Computed values

Formula  Symmetry  System  Functional  Remark  Result
RhCl* → Rh* + Cl* step on Si-terminated RhSi(011), a MnP-type structure indexed with b < a < c  -  -  optB88-vdW//rev-vdW-DF2  this method puts whole depositions too far uphill  surface reaction energy ΔE, each adsorbate in its own cell 0.02 eV
bare GaN(112̄0)  -  reaction Mg (adatom) + Ga (top layer) → Mg (top layer) + Ga (adatom) (an adatom's exchange into the top layer), surface supercell of 1.14 nm²  r2SCAN+rVV10  -  ZPE contribution to the activation energy -0.02 eV; ZPE correction to the reaction energy 0.01 eV
anatase TiO₂ supercell of 8 formula units with 1 La and 1 Sb substituting for Ti  -  lowest-energy configuration found, zero stress, space group P1  r2SCAN+rVV10  not checked against measurements  maximum displacement d_max of O from its ideal site 0.76 angstrom
the Σ51 (1 1 10)[1-10] symmetric tilt grain boundary in bcc W  -  -  r²SCAN  this method missed its lab check  excess energy of the grain boundary per unit area 2.299 J/m^2; ΔV/A 0.22 angstrom
cubic indium phosphide  F4̄3m, No. 216  pair made of a vacant P site and an interstitial H atom (Va_P–Hᵢ), charge-state-specific ground-state geometry  DD-r2SCAN  -  (2+/0) level relative to the valence band maximum 0.70 eV; dε(+2/0)/dP, referenced to the VBM -85 meV/GPa; pressure derivative of the (+2/0) level depth below the conduction-band minimum 172 meV/GPa
HF-induced Si–N bond breaking in water at the SiH-NH vertex of a Si₄(NH)₆ cage that represents silicon nitride and carries H at its remaining vertices  -  microsolvated by 3 extra waters, 1 mol/L etchant, direct reaction without forming an adduct, not the most favorable path found  ωB97M-V/SMD//B3LYP-D4  this method missed its lab check; the vibrations don't confirm a saddle; ωB97M-V's Si-N barriers are far below those from measured etch rates  Gibbs energy of activation at 25 °C taken as the largest increase from the reactants or any preceding minimum 22.6 kJ/mol
Cu_2 cluster on graphene  -  most stable isomer not lying flat on the surface  r2SCAN+rVV10  -  min. d(Cu–Cu), intracluster 2.19 angstrom; d_min(C_surf) 2.11 angstrom; cluster charge by Bader (QTAIM) partitioning 0.09 e; cluster-projected net spin moment, Hirshfeld scheme 0.0 Bohr magnetons; adhesion energy relative to the free cluster frozen in its supported geometry (positive = bound) 1.06 eV
surface reaction SiCl₂CH₂CHCH₂(a) → CH₂CHCH₂(a) + SiCl₂(a) over Si-terminated PtSi(011) (axes b < a < c)  -  -  harmonic transition-state theory on RPBE//rev-vdW-DF2  -  lg(k_fwd/s⁻¹) at 200 °C 4.2; lg(k_fwd/s⁻¹) at 300 °C 6.0; lg(k_fwd/s⁻¹) at 400 °C 7.3; base-10 logarithm of the per-site reverse rate constant in s⁻¹ at 300 °C and unit coverages 6.7
hydroxylated α-Al₂O₃(0001) surface with 15.3 bridging OH groups per nm²  -  Mg atom (in C5H5Mg; bonded to 5 C, and to 3 O of the surface) of the adsorbed product of the step O-H* + MgCp2 → O-Mg(C5H5)* + CpH, adsorption density 0.73 nm⁻²  r2SCAN+rVV10  the product may have lower forms  min. Mg-C bond distance 2.43 angstrom; maximum Mg–C bond length 2.45 angstrom; shortest adsorbate–surface Mg–O distance 1.88 angstrom; longest Mg–O bond length to the surface 2.03 angstrom; height h above the top non-H atom of the adsorbate-free slab 1.0 angstrom
three-Ga-backed N dangling-bond trap near Si3N4 on polar-face GaN  -  0.8 Å into the GaN from interface 2, the N face, (000-1), of GaN against Si3N4, total charge 0, reaction: N-H + H′2 → N-H′ + HH′  r²SCAN  one path at one site in one model; more than one step, with one saddle converged; not checked against measurements  transition-state energy E_TS referenced to the isolated neutral passivated dangling bond and H₂(g) 1.89 eV
(001)-oriented polar orthorhombic Hf₀.₅Zr₀.₅O₂ (space group Pca2_1) between short-circuited (110)-oriented molybdenum electrodes  -  8 cation layers, chemically ordered alloy, body-centered cubic Mo strained into lattice match with the film, sharp-interface monodomain model, P relative to Fm-3m fluorite, top-interface O excess of 1/2 per terminating cation, polarized from bottom to top  RPBE on r2SCAN+rVV10 geometries  not checked against measurements  top-interface CBO shift from the stoichiometric-interface value 0.09 eV
a-InGaZnO₄ (cooling rate 3 K/ps)  -  Ga atom (neighbours O at 1.81, 1.84 and 1.92 Å; H at 1.64 Å; nearest metal Zn at 3.05 Å; 1.64 Å from the defect) at an O vacancy holding two H (charge 0; as two H on metals; the missing O was bonded to 1 In, 1 Ga and 2 Zn; nearest metals Ga at 1.9 Å, Zn at 2.2 Å, In at 2.4 Å, Zn at 2.5 Å and Ga at 3.5 Å)  r²SCAN  such values missed their lab check; a learned potential made the glass  quadrupole interaction constant C_Q of the ⁷¹Ga nucleus -15.0 MHz; η (EFG) 0.28
fluorite-type PtGa₂  Fm3̄m, No. 225  -  r²SCAN  not checked against measurements  open-sheet share of the Fermi surface area 85 %; relative Fermi surface area of closed hole-like pockets 15 %
gaseous Mo(iPrCp)H2⁻  -  quintet, anion of: dihydrido(isopropylcyclopentadienyl)molybdenum  r2SCAN-D4//ωB97X-D3(BJ)  the singlet is spin-contaminated, so the true gap may differ much; a ground state's spin is unsure  ΔE_elec(singlet − quintet) 0.38 eV
fcc Cu(111) / one sheet of h-BN / fcc Cu(111) junction  -  listed from the bottom up, strained by up to 0.3%, close-packed rows parallel, the two leads twinned, taking the sheet's zigzag rows  r2SCAN+rVV10  an idealized interface  lower copper net Bader charge per unit area 0.1 e/nm²; net Bader charge per area of the h-BN -0.2 e/nm²; upper copper net Bader charge per unit area 0.1 e/nm²
beta-silicon nitride  -  pair made of a C substitutional on Si and a Mg substitutional on Si (C_Si–Mg_Si), charge -2, C1 symmetry, local vibrational mode: the highest of 3 found about its light atoms, mainly a stretch of N-C  r²SCAN  further local modes may be missing  mode kinetic energy fraction on the defect C 0.58; modal KE fraction (N neighbour, 1.32 Å from defect C) 0.36; vibration angle of the defect's C atom with respect to the c-axis 35 °